An O atom (neighbours Ga at 1.88 Å (which has 4 O), Ga at 1.95 Å (4 O), Ga at 2.02 Å (4 O); 1.68 Å from the defect) at an O vacancy (charge +2; the missing O was bonded to 1 In and 2 Ga; nearest metals Ga at 1.9 Å, Ga at 2.0 Å, In at 2.4 Å, Ga at 3.3 Å and Ga at 3.5 Å) in low-density amorphous InGaZnO4 (4.75 g/cm³) (1 eV broadening, energy scale calibrated to ZnO's measured peak) was studied in r²SCAN with half a core hole (remark: not checked against measurements; a learned potential made the glass), where its peak cross-section of the O K-edge absorption (1st of 3 peaks) equals 1.49 Mb, its peak cross-section of the O K-edge absorption (2nd of 3 peaks) equals 0.79 Mb and its peak cross-section of the O K-edge absorption (3rd of 3 peaks) equals 0.68 Mb.
the aqueous cleavage of the Si-O bond of Si(OCH3)2(CH2OC(O)(CH2CH2CH3))-OCH3 by acid hydrolysis with H3O⁺ (3 further explicit waters, etchant at 1 mol/L, associative path) was studied in B3LYP-D4/C-PCM (remark: this method missed its lab check; probably too high, as the hydronium must stay beside the bond), where its Gibbs energy rise at 25 °C (between the two points that set ωB97M-V's barrier) equals 73.2 kJ/mol.
Within B2GP-PLYP-D3(BJ)//ωB97X-D3(BJ), the appearance of H⁺ from gaseous V(O)H3 under electron impact (co-products: V(O)H2 + 2 e⁻) (remark: not checked against measurements) is found to have a thermochemical threshold energy at 0 K of 15.91 eV.
Within r²SCAN+rVV10, oxygen-deficient antipolar Pbca HfO2 with cation fractions of 12.5% Gd and 6.25% Ge compensated by vacancies at 3.12% of the oxygen positions (stress-free, one quasi-random Hf26Gd4Ge2O62 cell) (remark: a more distorted form of the stress-free antipolar phase is lower) is found to have a volume per cation site of 33.62 Å³.
Within r²SCAN + a Boltzmann size-effect model, cubic Laves phase Al2Y ((111) top surface, current in that plane and perpendicular to [10-1], single crystal with fully diffuse surfaces) (remark: not checked against measurements; its bulk resistivity comes from a calculation that missed its lab check) is found to have a thin-film resistivity at 295 K (5 nm thick) of 43.4 μΩ cm, a thin-film resistivity at 295 K (10 nm thick) of 36.2 μΩ cm and a thin-film resistivity at 295 K (20 nm thick) of 32.1 μΩ cm.
Within r²SCAN+rVV10, a vacuum-separated HfO2 (110) slab containing 6 cation planes and constructed from the tetragonal structure (space group P42/nmc) (indexed on a 3.6 × 3.6 × 5.2 Å cell, with 1 × (O added as a peroxide) on each face per 26 Å² cell) (remark: not checked against measurements; it may have no barrier to the lower form; only metastable) is found to have a mean cation Bader charge in cation layer 1 (counted from the surface, mean of both faces) of 2.61 e, a mean cation Bader charge in cation layer 2 (counted from the surface, mean of both faces) of 2.67 e and a mean cation Bader charge in cation layer 3 (counted from the surface, mean of both faces) of 2.67 e.
the gas-phase dissociative ionization e⁻ + MoMeF → MoF⁺ + CH3 + 2 e⁻ was studied in ωB97M-V//ωB97X-D3(BJ) (remark: not checked against measurements), where its thermochemical threshold energy at 0 K equals 10.30 eV.
Within PBE0-D3(BJ)//ωB97X-D3(BJ), the reaction CClBr2I(g) + e⁻ → CClBr2⁺(g) + I⁻(g) + e⁻ (remark: not checked against measurements) is found to have a thermochemical threshold energy at 0 K of 6.48 eV.